Simulation summary

When MnP-type NiSi [Pnma] (at 8 GPa) is calculated with DFT-PBEsol, the density of states within about 0.2 eV of the Fermi energy is 0.225 states/eV per atom. When Fe4Ta2O9 [P-3c1] is calculated with DFT-PBE, the magnetic moment per atom is 1.1 μB per atom.